DD-r2SCANH run on AlGaSSe [P3m1, No. 156], -3% biaxial strain in the (0001) plane, other dimensions held finished: calculated E_g (direct) = 3.518 eV
MS-PBEl run on Ag2Si2Sr [I4/mmm, No. 139] (remark: doubtful: it includes the strain energy of another functional's geometry) finished: E_form = -0.26 eV atom⁻¹
PET-OMat-S (machine-learned potential) run on Cd3MgS3Se [R3m, No. 160] finished: K_0 = 51 GPa
LDA run on F6KLi5 [C2/m, No. 12] (remark: doubtful: it includes the strain energy of another functional's geometry) finished: mixing energy relative to KF and LiF in the Fm-3m structure = 119.3 meV/atom
r2SCAN run on CoFe2Ir6 [P-31m, No. 162], +1.5% biaxial strain in the (0001) plane finished: density of states N(E) averaged over approximately E_F ± 0.2 eV = 0.783 states/eV per atom, DOS spin polarization near E_F = 0.35 %, largest atomic spin magnetic moment = 3.167 μ_B, E_strain = 12.10 meV/atom, mean in-plane stress σ_∥ (positive = tensile) = 9.152 GPa
PBEsol run on MnRh2Al3 [P4/mmm], +1% biaxial strain in the (110) plane finished: density of states N(E) averaged over approximately E_F ± 0.2 eV = 0.475 states/eV per atom, DOS spin polarization near E_F = -55.19 %, largest atomic spin magnetic moment = 1.804 μ_B, E_strain = 2.470 meV/atom, mean in-plane stress σ_∥ (positive = tensile) = 3.209 GPa
PBEsol run on InKSe4TaTl [I222, No. 23] finished: E_form = -0.68 eV atom⁻¹
PBEsol run on Ta2Co3Cu [R-3m] finished: lowest zone-center optical phonon frequency (negative if imaginary) = -83.48 cm^-1
r2SCAN run on CuLi [Pm-3m, No. 221], on the lattice of PdLi finished: density of states N(E) averaged over approximately E_F ± 0.2 eV = 0.287 states/eV per atom, average Fermi velocity = 9.762 10⁵ m/s
PBEsol run on CuGa4Ir [P4/mmm, No. 123] finished: E_form = -0.23 eV atom⁻¹
PBE0 run on Ag2F2SeSr2Te [P4mm, No. 99] (remark: without LO-TO splitting) finished: highest phonon wavenumber at q = 0 (without LO–TO splitting) = 269 cm^-1
PBEsol+D3(BJ) run on BeMg2S3 [Cc, No. 9] finished: E_form = -1.35 eV atom⁻¹